Simulation summary

transition-state theory on r2SCAN+rVV10 run on Ta_1 on Rh(100) (remark: this method missed its lab check on barriers; the adatom is metastable, as it's lower once it enters or rearranges the surface; the program warned about an electronic state) finished: surface-diffusion hop rate per path, lowest-barrier direction, 25 °C = 1.3e-11 s⁻¹, surface-diffusion hop rate per path, lowest-barrier direction, 100 °C = 5.8e-07 s⁻¹, surface-diffusion hop rate per path, lowest-barrier direction, 250 °C = 0.12 s⁻¹, surface-diffusion hop rate per path, lowest-barrier direction, 400 °C = 100 s⁻¹
HSE06 run on 2H-WS2 in P63/mmc, carbon substituting for sulfur paired with carbon substituting for sulfur, 2H polytype, at the measured lattice, charge -1, D3h symmetry, local vibrational mode: the 2nd highest of 5, shared by the defect's C and C, 2-fold degenerate finished: harmonic wavenumber = 700 cm⁻¹
r2SCAN with HSE06 band edges run on Zn4SeS3 in P-43m, carbon substituting for sulfur, an ordered alloy (remark: a charge may not be stable) finished: most positive thermodynamically stable charge state = 3 e
RPBE//rev-vdW-DF2 run on dissociation of adsorbed MoOCl4 into adsorbed MoCl4 and O on CO-precovered Mo(110) (10.7 CO per nm²), 1.12 nm² cell (remark: it may split as it lands; a ligand has nearly left the adsorbed molecule; the layer rearranges into a higher form than its reference, and a lower one may exist; only an estimate, as no saddle converged) finished: reverse activation barrier from the separately adsorbed products = 1.83 eV
HSE06 on r2SCAN geometries run on amorphous In-Ga oxide (In:Ga = 1:1), Ga atom (bonded to 4 O; 3.87 Å from the defect) at interstitial H (charge -1; as H on metal; nearest metals Ga at 1.8 Å, In at 1.9 Å, In at 3.0 Å, In at 3.6 Å and In at 3.7 Å) (remark: such values missed their lab check; a learned potential made the glass; usually not the lowest form at this charge; includes a lasting rearrangement of the glass) finished: quadrupole interaction constant C_Q of the ⁷¹Ga nucleus = 26.4 MHz
rev-vdW-DF2 run on TaSi2(10-12) slab with one Zr atom substituted at the Ta site 3.3 Å below its Si-terminated surface (remark: this method missed its lab check on pure metals) finished: Zr-for-Ta substitution energy vs. solid zirconium and tantalum = -0.18 eV, segregation energy E_seg with respect to the same type of site at a depth of 4.2 Å (negative if this site is favoured) = -0.05 eV
rev-vdW-DF2 with spin-orbit coupling run on 4L GaS (stacking sequence AbbA CaaC AccA CbbC, from the bottom), sites lettered from the bottom, anions in capitals (remark: not checked against measurements) finished: valence band maximum with respect to the top-side vacuum level, at 0.07 of the Γ→K distance = -5.925 eV, wavefunction weight on layer 1 from the bottom at the valence band edge Ev = 14 %, wavefunction weight on layer 2 from the bottom at the valence band edge Ev = 36 %, wavefunction weight on layer 3 from the bottom at the valence band edge Ev = 36 %, wavefunction weight on layer 4 from the bottom at the valence band edge Ev = 14 %, CBM at Γ vs. vacuum (top surface) = -4.180 eV
r²SCAN run on cubic BAs in F-43m, C on As's site next to a vacancy of B, in its lowest form at each charge (remark: not checked against measurements) finished: relaxation volume in charge state 0 = -12.4 Å^3, dE_f/dε for biaxial strain in the (001) plane, tension positive, q = 0 = 168 meV/%, minimum ∂E_form/∂ε over orientations, uniaxial tension along [110] with lateral relaxation, charge state 0 = 44 meV/%, strain derivative of the defect formation energy for uniaxial stress along [110] (tensile strain positive), charge state 0, maximum over defect orientations = 122 meV/%
r2SCAN+rVV10 run on beta-Ga2O3(010) bearing 2.9 terminal F/nm² and 8.7 bridging F/nm² after fluorination, etch step *GaF3 + HCl(g) → *GaF3-Cl + H (on 1 O), where Cl is shared with Ga (HCl splitting its H-Cl bond), 1.37 nm² cell (remark: the surface is metastable, as it has a lower form) finished: E_HOMO (slab, before reaction, vs. vacuum) = -8.95 eV, lowest unoccupied orbital energy of the initial slab on the absolute vacuum scale = -5.68 eV, dipole change Δμ per cell along the outward surface normal (TS minus starting surface) = -0.28 e Å
PBEsol on rescaled r2SCAN geometries run on TiSi2 in Fddd, freestanding (111) thin film (t = 0.87 nm), with a the shortest axis and c the longest, 14 atomic layers, both faces Si-terminated and cut 0.28 Å above the next Si layer, with 4.4 O atoms/nm² adsorbed in an ordered layer on the top face, 300 K, current along [10-1] (remark: not checked against measurements; partly reconstructed from the ideal cut) finished: ballistic conductance per unit width G/W = 3.99 G₀/nm, ballistic conductance normalised to cross-sectional area = 0.358 ×10¹⁵ S/m², (G_bal/A)/(G_bal/A)_bulk = 0.611, bulk-normalized conductivity (CRTA, same τ as bulk) = 0.275
binary-encounter-Bethe (BEB) theory on Hartree-Fock orbitals with an ωB97M-V threshold run on gaseous NbF5(NMe3), name: pentafluoro(trimethylamine)niobium (remark: not checked against measurements) finished: k_ion (Maxwellian electrons, kBT = 2 eV) = 7.5e-17 m³/s, k_ion (Maxwellian electrons, kBT = 3 eV) = 9.6e-16 m³/s, k_ion (Maxwellian electrons, kBT = 5 eV) = 9.8e-15 m³/s, k_ion (Maxwellian electrons, kBT = 10 eV) = 7.5e-14 m³/s
DLPNO-CCSD(T)/CBS//B3LYP-D4 plus ωB97M-V/SMD solvation with no outer waters run on reaction [Ge(H2O)4]²⁺ + H2PO4⁻ ⇌ [Ge(H2PO4)(H2O)3]⁺ + H2O in aqueous solution, ligand, in any protonation state: phosphate (remark: the same calculation in ωB97M-V/SMD missed its lab check; the method's mean absolute error on like measurements is 9.5 log units) finished: log10 of the stability constant at 25 °C = 12.9
r2SCAN on r2SCAN+rVV10 geometries run on amorphous SiO2 of ordinary density, built by bond switching, reaction Si-O + HBr → Si-Br + H-O of one molecule with one Si-O bond, at one 1.61 Å bond picked as typical, with the attacked Si bonded to 4 O, and the leaving O to 2 Si at an angle of 146° to the bond (remark: not checked against measurements; the glass is a bond-switching model) finished: pre-reactive complex energy relative to the separated reactants (free molecule and empty glass) = 1.45 eV
HSE06 run on HfZrO4 in Pc, fluorine substituting for oxygen paired with hydrogen at an interstitial site, on the O site with 1 Hf + 2 Zr neighbours at a mean 2.11 Å, net spin 1 μB at charge +1 and 0 μB at charge 0, in a metastable form at charge +1 (remark: one charge is never the lowest (negative U); such values missed their lab check) finished: energy released on relaxing charge state +1 from the equilibrium geometry of charge state 0 to its own = 1.55 eV, Huang-Rhys parameter for charge state +1, from the relaxed geometry of charge state 0 = 43, effective vibrational energy ħΩ of the charge +1 state along the +1/0 configuration coordinate = 32 meV, energy released on relaxing charge state 0 from the equilibrium geometry of charge state +1 to its own = 1.92 eV, Huang-Rhys parameter for charge state 0, from the relaxed geometry of charge state +1 = 43, effective vibrational energy ħΩ of the charge 0 state along the +1/0 configuration coordinate = 41 meV
rev-vdW-DF2 run on atomic F adsorbed on Si-terminated PtSi(011) (axes b < a < c) precovered with 12.7 Pt per nm², 1.58 nm² cell (remark: this method missed its lab check on clean surfaces; the surface itself rearranges; the layer has a lower arrangement that the search missed; the layer is metastable) finished: adsorption energy E_ads (negative = bound) = -5.07 eV
rev-vdW-DF2 run on CH3CCH surface species on a NiAl(100) slab with aluminum termination finished: shortest adsorbate-to-substrate C–Al bond distance = 2.05 Å, longest C-H bond length in the adsorbate = 1.11 Å, maximum C-C bond length within the adsorbate = 1.52 Å